Calculations on the (100) surface plane of Sc5Fe (#12) (film thickness 15.3 Å) with HSE06 yield a WF of 3.06 eV.